Simulation summary

formula, space group, case, functional, calculated band-gap energy [eV]
orthorhombic AgNbSe3 (100), Cmcm, film thickness 5.2 Å, r²SCAN+SOC, 0.00